DFT results

1. bare Ru(0001) versus amorphous Si3N4 with 4.3 NH2 and 4.3 NH per nm², initial uptake of bis(ethylcyclopentadienyl)ruthenium after the inhibitor bis(dimethylamino)dimethylsilane (100 Pa; a full layer wherever it stays), precursor at 10 Pa: transition-state theory on r²SCAN+rVV10 (no better than guessing on published processes) (remark: this method missed its lab check on sticking probabilities; first steps on ideal surfaces, not a film's selectivity; one patch of a glass that a learned potential made; the slab has a lower form; this approach missed its lab check on selectivity; uptake on Ru(0001) is rough; uptake on Si3N4 is rough) log10 of the uptake rate on Ru(0001) over that on Si3N4 (150 °C) 19.3, log10 of the uptake rate on Ru(0001) over that on Si3N4 (250 °C) 15.6, log10 of the uptake rate on Ru(0001) over that on Si3N4 (350 °C) 13.1